Formula, Symmetry, Theory, Energy of mixing from CaSnSiO5 and CaSnGeO5 in the C2/c structure [meV/atom]
monoclinic Sn2Ca2SiGeO10, C2, DFT (PBEsol), 2.145